We ran PBE on berlinite-type GaPO4 ((0001)-plane biaxial strain: +2.4%, cell clamped out of plane) (remark: doubtful) and found that its hole effective mass mh* harmonically averaged over directions is 5.411 m_0.